DFT results

| Crystal | Case | Functional | Remark | Harmonic wavenumber [cm-1] |
|---|---|---|---|---|
| α-cristobalite SiO2(101) surface with 4.9 single silanol groups per nm² | band of the Hf-O stretch of OH bonded to Hf (one mode per cell) at the reacting site before the step Hf-O-H* + Ti(OMe)4 → Hf-O-Ti(OMe)3* + MeOH (earlier: HfCl4 binds at O-H and loses Cl as HCl, then H2O replaces the grafted group's Cl with OH, releasing HCl (three times)), 1.6 nm² cell | rev-vdW-DF2 | such values missed their lab check in r2SCAN+rVV10; less sure, as it couples to atoms that were held | 685 |